DFT results

| compound | space group | system | theory | remark | result |
|---|---|---|---|---|---|
| CHf4N | I4_1md, #109 | (110) surface plane, t_film = 5.3 Å | DFT-PBEsol | - | theoretical energy gap 0.00 eV |
| Hf3N6NbSc2 | C2/m, #12 | P substitutional on N (PN) (site 1 of 2), 1 of 18 replaced | hybrid DFT (HSE06) | - | density of states within about 0.4 eV of the Fermi energy 0.212 states/eV per atom |
| GeMoSi3W | P4mm, #99 | Ga substitutional on Si (GaSi) (next to 4 Ge, 1 Mo, 1 Si and 4 W), 1 of 12 replaced | DFT-PBEsol | - | density of states within about 0.4 eV of the Fermi energy 0.216 states/eV per atom |
| Cs8S2SeTe | C2/m, #12 | - | hybrid DFT (HSE06) | - | theoretical energy gap 2.64 eV |
| BiIn3Te4 | I4/mmm, #139 | (100) surface plane, t_film = 9.4 Å | DFT (r2SCAN) | - | nearest-neighbor distance averaged over all atoms 3.106 Å; slab thickness d between the centres of the outermost atoms 6.306 Å; shortest interatomic distance 3.029 Å |
| C6Si3Ta2Ti | P3m1, #156 | neutral Ti on the Ta site (TiTa) (site 1 of 2), supercell size: 36 atoms | r2SCAN+D3(BJ) | - | density of states within about 0.4 eV of the Fermi energy 0.289 states/eV per atom |
| CoPtZn2 | Fm-3m | - | DFT (r2SCAN) | - | density of states within about 0.2 eV of the Fermi energy 0.435 states/eV per atom; Fermi-surface average of vF 4.994 10⁵ m/s |
| Al4CuPt | C2/m, #12 | (001) surface plane, t_film = 21.1 Å | SG4 | doubtful: it includes the strain energy of another functional's geometry | E_surf 1.98 J/m2 |
| HgS2Sn | P3m1, #156 | Br substitutional on S (BrS) (site 1 of 2), 1 of 18 replaced | r2SCAN+rVV10 | - | substitution energy 0.22 eV |
| C3Hf2Nb | P-3m1, #164 | - | r2SCAN+SOC | - | density of states within about 0.2 eV of the Fermi energy 0.248 states/eV per atom |
| Cu4Mg5Pd | P4/mmm, #123 | (110) surface plane, t_film = 8.8 Å | SOGGA | doubtful: it includes the strain energy of another functional's geometry | E_surf 1.19 J/m2 |
| Al2LaPd5 | I4/mmm, #139 | (100) surface plane, t_film = 8.3 Å | hybrid DFT (HSE06) | doubtful: it includes the strain energy of another functional's geometry | E_surf 1.39 J/m2 |
| Br3K | P-1, #2 | - | DFT (r2SCAN) | - | V/N 38.1 Å³ per atom |
| Bi2Mg2Sr | C2/m, #12 | - | DFT-PBEsol | - | V/N 30.9 Å³ per atom |
| Al5CoCuPt | P4mm, #99 | (110) surface plane, t_film = 8.0 Å | hybrid DFT (HSE06) | doubtful: it includes the strain energy of another functional's geometry | E_surf 1.33 J/m2 |
| Fe6Ge4Mg | R-3m, #166 | (10-11) surface plane, t_film = 12.6 Å | DFT-PBEsol | - | nearest-neighbor distance averaged over all atoms 2.392 Å; slab thickness d between the centres of the outermost atoms 12.15 Å; shortest interatomic distance 2.275 Å |
| ClI2Rh | - | free-standing 2D crystal | DFT (LDA) | - | theoretical largest energy gap near the Fermi level 1.117 eV; theoretical highest occupied to lowest unoccupied eigenvalue gap 1.117 eV |
| Fe3Ni12Pt | Pmmm, #47 | neutral Ni on the Fe site (NiFe) (site 1 of 2), 32-atom supercell, elemental reference states | DFT (r2SCAN) | - | defect formation energy 0.51 eV |
| IrPd7 | Fm-3m, #225 | Co substitutional on Ir (CoIr), 1 of 4 replaced | DFT (LDA) | doubtful | density of states within about 0.4 eV of the Fermi energy 1.708 states/eV per atom |
| Ag2SrTe2 | I4/mmm, #139 | (100) surface plane, t_film = 8.4 Å | HISS | - | ionization potential (IP) 4.62 eV |
| Mg2NSr6 | Fm-3m, #225 | neutral Sr interstitial (Sr_i), supercell size: 36 atoms | DFT-PBEsol | - | density of states within about 0.4 eV of the Fermi energy 0.930 states/eV per atom |
| BSe | - | free-standing 2D crystal | r2SCAN+D3(BJ)-ATM | - | CBM depth below vacuum 2.87 eV |
| AlAs8Ga4In3 | Amm2, #38 | neutral H interstitial defect (H_i), 32-atom supercell, elemental reference states | DFT-PBEsol | doubtful | defect formation energy 1.39 eV |
| Co2Ni5Pt2 | C2/m, #12 | - | EAM (force field) | - | VRH shear modulus G 66.09 GPa; Young's modulus (Voigt–Reuss–Hill average) 178.4 GPa; ν (Hill average) 0.350; polycrystalline longitudinal elastic wave velocity vl 4.716 km s⁻¹; speed of sound (shear waves, polycrystal) 2.265 km s⁻¹; elastic Debye temperature θD 336.1 K |